Within HSE06, a Hf dopant on an Y site in Y₂Pd₆P₃ (P31m) (1 in every 6 substituted) (remark: doubtful: it includes the strain energy of another functional's geometry) is found to have a substitution energy of 1.8 eV. an antifluorite K₂Po(111) slab (19.1 Å thick film) was studied in r2SCAN+D4, where its electron affinity equals 1.6 eV. a RhCo₃(0001) slab (P6₃/mmc) (6.1 Å thick film) was studied in PBEsol, where its density of states within about 0.2 eV of the Fermi level equals 1.343 states/eV per atom and its largest spin moment on one atom equals 1.795 μB. Within HSE06, an O dopant on a S site (2-fold site) in NaBS₂ (R-3c) (1 in every 24 substituted) is found to have a calculated widest gap near the Fermi level of 3.634 eV and a calculated gap between filled and empty levels of 3.634 eV. Within AM05, the (11-20) surface of Ni2Cu2Al3 (R3m) (5.4 Å film) is found to have a work function of 4.1 eV. Ag3PdAu2Sn8 (Pm) was studied in r2SCAN, where its density equals 8.946 g/cm³, its mean distance to the nearest neighbour equals 2.793 Å, its lattice constant a equals 7.765 Å, its lattice constant b equals 4.449 Å, its lattice constant c equals 9.864 Å and its β of the conventional cell equals 105.0 °. Within HISS, a LaCoNiAs₂(100) slab (I-4m2) (6.1 Å thick film) (remark: doubtful) is found to have a work function of 3.8 eV. Si substituting for Ga in Ru2GaB (P21/m) (1 in 8) was studied in HSE06, where its density of states within about 0.4 eV of the Fermi level equals 0.277 states/eV per atom. Within r2SCAN, a neutral Mn vacancy in K4MnBr6 (R-3c) (44-atom cell, from the pure elements) is found to have a formation energy of 4.3 eV. Within PBEsol, Ti₄NbGa₃ (I4/mmm) is found to have a bulk modulus of 136 GPa. An Er dopant on a Mg site in ilmenite-type MgGeO₃ (R-3) (1 in every 8 substituted) was studied in r2SCAN, where its substitution energy equals 0.4 eV. A Na dopant on a Li site in Li₂Sn₂Se₃ (P-1) (1 in every 10 substituted) was studied in HSE06, where its calculated widest gap near the Fermi level equals 0.497 eV and its calculated gap between filled and empty levels equals 0.497 eV. Within PBEsol, a Nb dopant on a W site (15-fold site) in W₃CoB₃ (Cmcm) (1 in every 18 substituted) is found to have a density of states within about 0.4 eV of the Fermi level of 0.438 states/eV per atom. Mg₃RhAg (C2/c) was studied in PBEsol, where its density of states within about 0.4 eV of the Fermi level equals 0.389 states/eV per atom. Within PBEsol, a thin film exposing the (10-10) face of LaRhGa (film thickness ~12 Å, plane indexed on the ordered lattice, Nd replacing the outermost La atoms) is found to have a work function of 2.7 eV. A Rh dopant on a Ge site in A15 Nb₃Ge (12.5% Rh doping) was studied in HSE12s, where its density of states within about 0.4 eV of the Fermi level equals 0.782 states/eV per atom.